DFT results

hydroxylated monoclinic ZrO2(001), with 7.5 bridging OH per nm², surface O atom (bonded to 2 Zr, and to Hf of the adsorbate; level with the adsorbate-free surface's top heavy atom; one of 2 alike) beside reacted Hf(NMe2)4 (turned into C8H26HfN4 (with H2 from the slab, on O)), coverage 0.93 per nm² by PBEsol ΔSCF on r2SCAN+rVV10 geometries (remark: its lab check passed, but had no case like this; other products may be lower) -> O 1s binding energy (referenced to the vacuum level of the adsorbate-free surface, calibrated to one measured line) 534.68 eV, ΔBE(O 1s) vs. the substrate peak -0.45 eV
dried amorphous SiO2, with strained, exposed Si and 1.4 free OH per nm², surface O atom (bonded to Si, and to Si of the adsorbate; 0.9 Å below the adsorbate-free surface's top heavy atom) beside reacted SiH3(NMe2) (split into C2H8NSi (on O) and H (on Si)), coverage 0.69 per nm² by r2SCAN ΔSCF on r2SCAN+rVV10 geometries (remark: its lab check passed, but had no case like this; one small patch, and a learned potential made the glass; the surface is metastable, as it has a lower form; other products may be lower) -> O 1s binding energy (referenced to the vacuum level of the adsorbate-free surface, calibrated to one measured line) 537.90 eV, ΔBE(O 1s) vs. the substrate peak -0.27 eV, initial-state contribution to the substrate-referenced oxygen 1s binding-energy shift -0.20 eV, O 1s final-state shift vs. the substrate line -0.07 eV
hydroxylated monoclinic HfO2(-111), with 2.3 terminal OH and 2.3 bridging OH per nm², surface O atom (bonded to 3 Hf, and to W of the adsorbate; 1.0 Å below the adsorbate-free surface's top heavy atom) beside intact adsorbed W(NtBu)2(NMe2)2, coverage 0.57 per nm² by r2SCAN ΔSCF on r2SCAN+rVV10 geometries (remark: its lab check passed, but had no case like this; at best metastable, as a reacted form is lower) -> O 1s binding energy (referenced to the vacuum level of the adsorbate-free surface, calibrated to one measured line) 535.19 eV, ΔBE(O 1s) vs. the substrate peak -0.01 eV, initial-state contribution to the substrate-referenced oxygen 1s binding-energy shift 0.15 eV, O 1s final-state shift vs. the substrate line -0.16 eV